DFT results

GFN1-xTB (tight binding) run on CSi₇ (space group Amm2), neutral oxygen interstitial (Oᵢ), simulation box of 32 atoms finished: average DOS within approximately ±0.4 eV of the Fermi level = 0.154 states/eV per atom
vdW-DF-C09 run on ordered Hf₀.₅Zr₀.₅O₂ (space group Pc), neutral vacancy on the zirconium sublattice (VZr), simulation box of 24 atoms finished: total spin magnetic moment of the cell = 4 μB, largest on-site spin moment = 0.903 μB
PET-OMAD-S (machine-learned potential) run on HfNbC₂ (space group P4/mmm), hafnium-site yttrium (YHf), 1 of 8 replaced finished: energy of substitution = 1.8 eV
r2SCAN meta-GGA run on PdSbSe (space group P213) finished: average DOS within approximately ±0.4 eV of the Fermi level = 0.378 states/eV per atom
EAM (force field) run on (100)-oriented AgCu₂Al₃ surface (space group C2), 4.5 Å thin film finished: specific surface energy = 1.2 J m-2
optB86b-vdW run on cotunnite (lead dichloride), (100) face, 11.3 Å thin film (remark: doubtful: it includes the strain energy of another functional's geometry) finished: specific surface energy = 0.6 J m-2
MACE-MPA-0 (machine-learned potential) run on SnGe₂Se₂Te (space group P3m1) finished: lowest ω_opt(Γ) (< 0 if imaginary) = 44.81 cm^-1
DFT (PBEsol) run on (110)-oriented NaCl-type cadmium(II) sulfide surface, 9.5 Å thin film finished: vacuum work function = 5.0 eV [experiment: CdS (P63mc): work function 5.01 eV]
r2SCAN meta-GGA run on (112̄0)-oriented ordered PbS₀.₅Se₀.₂₅Te₀.₂₅ surface (space group R3m), 6.6 Å thin film finished: E_vac − E_CBM = 3.9 eV
vdW-DF-cx run on (112̄0)-oriented ordered Mg₀.₂₅Cd₀.₂₅Zn₀.₅S surface (space group R3m), 3.9 Å thin film (remark: doubtful: it includes the strain energy of another functional's geometry) finished: specific surface energy = 0.6 J m-2
DFT (PBE) run on ordered Al₀.₂₅In₀.₇₅P₀.₅As₀.₅ (space group Pm) finished: density = 4.588 g/cm³, average nearest-neighbor distance = 2.532 angstrom, unit-cell parameter a = 7.283 angstrom, b = 4.205 angstrom, unit cell dimension c = 7.307 angstrom, β angle of the conventional unit cell = 109.4 °
DFT-LDA run on (110)-oriented AuCd-type MoIr surface, 10.6 Å thin film finished: average DOS within approximately ±0.2 eV of the Fermi level = 0.905 states/eV per atom